trigonal CoPtCu [P3m1, trigonal], +1.6% biaxial strain in the (0001) plane, other dimensions held / LAK / density of states within about 0.2 eV of the Fermi level 0.661 states/eV per atom / mean Fermi velocity 4.589 10⁵ m/s / spin polarisation near the Fermi level -52.33 % / largest spin moment on one atom 2.181 μB
monoclinic ordered Sn0.2Ge0.1Si0.7 [Cm, monoclinic], +1% biaxial strain in the (010) plane / PET-OMat-S (machine-learned potential) / energy relative to the unstrained cell 2.137 meV/atom / mean in-plane stress, positive in tension 1.482 GPa
rhombohedral ordered AlP0.75As0.25 [R3m, rhombohedral] / PBE+D3(BJ) / theoretical smallest direct gap 2.235 eV
orthorhombic AgCuCd [Imma, orthorhombic] / GGA-PBE / density of states within about 0.2 eV of the Fermi level 0.341 states/eV per atom